DFT results

Q: What does HSE06 give for Ga on In's site with added H near the interface of amorphous HfO2 on amorphous In2O3 (3.1 Å into the amorphous In2O3 from interface 1) (remark: one site in one model; one charge is only metastable; the glass itself may hold the carrier; this method missed its lab check)?
A: The transition level above valence band of amorphous In2O3 (+3/+2) is 2.13 eV.